Calculated properties

Within LC-ωPBE-D3(BJ)/SMD//B3LYP-D4 with no outer waters, the aqueous conversion of [Hf(HO2)(OH)3(H2O)2] (distorted pentagonal bipyramidal, singlet, ligand bound by 1 O and 1 OH, protonated at coordinated O) to [Hf(HO2)(OH)3(H2O)] (octahedral, singlet, ligand bound by 1 O and 1 OH, protonated at coordinated O) (balanced by liquid water; ligand, in any protonation state: peroxide) (remark: not checked against measurements) is found to have a standard Gibbs energy change at 25 °C of -2.8 kJ/mol.
An O atom (bonded to 1 In, 1 Ga and 1 Zn; 3.02 Å from the defect) at an O vacancy (charge 0; the missing O was bonded to 1 In and 3 Zn; nearest metals Zn at 1.7 Å, Zn at 1.9 Å, In at 2.0 Å, Zn at 2.5 Å and Ga at 3.5 Å) in a-InGaZnO4 was studied in LAK on r2SCAN geometries (remark: such values missed their lab check; a learned potential made the glass; it may ionize in a larger cell; the sign means little, as η is near 1), where its quadrupole coupling C_Q of ¹⁷O equals 4.96 MHz.
Within RPBE//r2SCAN+rVV10, the etch step (*Si)2(*SiH)Si(OH) + H2O(g) + H2O(g) → (*Si)(*SiH)Si(OH)2 + *SiH + H2O(g) (H2O breaking the Si-Si back bond, with a second H2O as the proton's relay) on Si(100)-(2×1), with one OH and one H on each dimer, and every OH on the same side of the row (1.18 nm² cell) (remark: not checked against measurements) is found to have a co-adsorption energy of both molecules before reaction (negative if bound) of -0.54 eV, a reaction energy (from the separated reactants to the separated products) of 0.19 eV, a reaction energy (from the separated reactants to the separated products, at the best site found) of 0.08 eV and a reaction energy (from the separated reactants to the adsorbed products, before desorption) of 0.18 eV.
Sc-doped Σ3 (111)[1-10] symmetric tilt grain boundary in bcc Mo (one segregated atom for every 0.69 nm² of boundary) was studied in GGA-PBEsol (remark: the same calculation in r2SCAN missed its lab check), where its segregation energy from a substitutional site in bulk Mo (negative if bound) (most stable site) equals -0.31 eV.